DFT results

compound & space group & method & result \\
\hline
BaMg2S3 & C2/m & HSE06 hybrid DFT & calculated lowest direct bandgap 2.91 eV; calculated band gap including spin-orbit coupling 2.90 eV; mass density 3.49 g/cm3; energy above the convex hull of competing phases 73 meV per atom \\
InScS3 & #160 & HSE06 hybrid DFT & calculated lowest direct bandgap 2.47 eV \\
TaLiTeO6 & #146 & HSE06 hybrid DFT & calculated lowest direct bandgap 4.67 eV; calculated band gap including spin-orbit coupling 4.36 eV \\
MgS2O7 & #2 & HSE06 hybrid DFT & calculated lowest direct bandgap 7.87 eV \\